{"compound": "tetragonal Mg4NbRh5(110) surface", "space_group": "P4/mmm", "system": "film 8.8 angstroms in thickness", "method": "DFT (PBEsol)", "surface energy [J/m²]": 1.8}
{"compound": "monoclinic BaMnAs2O8(100) surface", "space_group": "C2/m", "system": "film 8.1 angstroms in thickness", "method": "HISS", "remark": "not the ground state", "electron affinity [eV]": 5.3}
{"compound": "cubic LiTl2FeF6", "space_group": "Fm-3m", "system": "v_Fe^0, calculated in a cell of 40 atoms", "method": "r2SCAN meta-GGA", "net spin moment of the cell [μB]": 14, "largest spin moment on one atom [μB]": 4.149}
{"compound": "tetragonal Ti2Rh", "space_group": "I4/mmm", "system": "Cu_Ti, 1 in every 18 substituted", "method": "DFT (PBEsol)", "substitution energy [eV]": 1.4}
{"compound": "cubic Cs2LiYI6", "space_group": "Fm-3m", "system": "v_Y^0, calculated in a cell of 40 atoms", "method": "r2SCAN meta-GGA", "mean outward shift of the defect site's first shell of neighbours [Å]": 0.091, "largest shift of a host atom [Å]": 0.137}
{"compound": "monoclinic In5AlP6", "space_group": "C2", "system": "v_In^0 (site 2 of 3), calculated in a cell of 36 atoms", "method": "r2SCAN meta-GGA", "mean outward shift of the defect site's first shell of neighbours [Å]": -0.191, "largest shift of a host atom [Å]": 0.296}
{"compound": "PtAg3", "system": "(11-20) film, about 8 Å thick ({110} on the underlying cubic axes), with Au for the outermost Ag", "method": "HSEsol", "work function [eV]": 4.9}
{"compound": "orthorhombic HfTiNbSi6", "space_group": "Imm2", "method": "DFT-LDA", "remark": "doubtful: it includes the strain energy of another functional's geometry", "formation energy [eV per atom]": -0.5}
{"compound": "TiTa2NbC4", "space_group": "P4mm", "system": "(110) surface, 6.6 Å film", "method": "BEEF-vdW", "remark": "doubtful", "density of states within about 0.2 eV of the Fermi level [states/eV per atom]": 0.287}
{"compound": "monoclinic Sb2STe2", "space_group": "P2/m", "system": "2D form, 1 ML", "method": "DFT-LDA", "electron affinity [eV]": 5.0}
{"compound": "Ca2ScRh7P3", "space_group": "I-4m2", "system": "neutral Rh vacancy (site 2 of 4), 26-atom cell", "method": "r2SCAN meta-GGA", "density of states within about 0.4 eV of the Fermi level [states/eV per atom]": 0.567}
{"compound": "PdPt3S4", "space_group": "P42/m", "system": "P substituting for S, 1 in 16", "method": "HSE06 hybrid DFT", "theoretical widest gap near the Fermi level [eV]": 0.867, "theoretical gap between filled and empty levels [eV]": 0.000, "largest spin moment on one atom [μB]": 0.146}
{"compound": "CdZn2STe2", "space_group": "P3m1", "system": "(11-20) surface, 8.5 Å film", "method": "HSE12", "theoretical smallest direct gap [eV]": 2.783}
{"compound": "tetragonal MoCo2Al", "space_group": "P4/mmm", "system": "v_Mo^0, calculated in a cell of 32 atoms", "method": "GAM", "density of states within about 0.4 eV of the Fermi level [states/eV per atom]": 0.807}
{"compound": "trigonal ordered PdTeSe0.5S0.5", "space_group": "P3m1", "method": "PET-OMAD-S (machine-learned potential)", "remark": "doubtful: it includes the strain energy of another functional's geometry", "formation energy [eV per atom]": -0.3}
{"compound": "B2 PdCu", "space_group": "Pm-3m", "system": "As substituting for Pd, 1 in 16", "method": "HSE06 hybrid DFT", "remark": "doubtful", "density of states within about 0.4 eV of the Fermi level [states/eV per atom]": 0.223}